compound & system & method & remark & thermodynamic threshold energy at 0 K [eV] \\
\hline
NbF$_5$⁻ formation through loss of neutral PH$_3$ in DEA to gaseous NbF$_5$(PH$_3$) & - & B2GP-PLYP-D3(BJ)//ωB97X-D3(BJ) & not checked against measurements & -1.27 \\
the gas-phase dissociative electron attachment e⁻ + GeMe(OH)2 → GeMe(OH) + OH⁻ & - & CCSD(T)//ωB97X-D3(BJ) & not checked against measurements & 0.97 \\
the gas-phase dissociative electron attachment e⁻ + Se(iPr) → Se⁻ + iPr & - & r²SCAN-D4//ωB97X-D3(BJ) & not checked against measurements & 0.38 \\
F atom elimination upon electron attachment to isolated SiF$_4$(NH$_3$) yielding SiF$_3$(NH$_3$)⁻ as fragments held weakly together & - & CCSD(T)//ωB97X-D3(BJ) & not checked against measurements & 4.69 \\
gas-phase dissociative electron attachment e⁻ + Zr(MeCp)Me(OMe) → ZrMe(OMe) + MeCp⁻ & - & ωB97M-V//ωB97X-D3(BJ) & not checked against measurements; a ground state's spin is unsure & 3.08 \\
gas-phase ion-pair formation e⁻ + CF3C≡CF → CF3⁺ + C2F⁻ + e⁻ & parent molecule: tetrafluoropropyne & CCSD(T)//ωB97X-D3(BJ) & not checked against measurements & 11.19 \\
dissociative ionization of gaseous SnH$_2$I$_2$ into SnH$_2$I + I⁺ + 2 e⁻ by electron impact & - & B2GP-PLYP-D3(BJ)//ωB97X-D3(BJ) & not checked against measurements & 12.95 \\
dissociative ionization of gaseous (SiCl$_3$)$_2$O into SiCl$_3$OSiCl$_2$ + Cl⁺ + 2 e⁻ by electron impact & parent molecule: hexachlorodisiloxane & ωB97M-V//ωB97X-D3(BJ) & not checked against measurements & 17.87 \\